Computed values

Crystal; System; Theory; Remark; Shortest bond length Rh-Rh [Å]; Longest bond length Rh-Rh [Å]; Bond length Rh-O (to the adsorbate) [Å]
clean Rh(111); "surface Rh atom (bonded to 9 Rh, and to O of the adsorbate; 0.1 Å above the adsorbate-free surface's top heavy atom; one of 2 alike) beside intact adsorbed MoO2Cl2, coverage 1.01 per nm²"; r2SCAN+rVV10; at best metastable, as a reacted form is lower; 2.65; 2.77; 2.09